{"compound": "ordered InAs0.5P0.5", "space_group": "#156", "system": "zinc-for-indium substitution (Zn_In) (next to 1 As and 3 P), 1 in 18", "method": "r²SCAN", "unit cell dimension a [angstrom]": 4.207, "lattice constant c [angstrom]": 6.963, "mean distance between the dopant and its 4 nearest neighbours [angstrom]": 2.442, "change in average atomic volume [%]": -1.468}